Q: What does SCAN give for CsGeB3O7 (Pna2_1, no. 33)?
A: The formation energy is -2.4 eV/atom.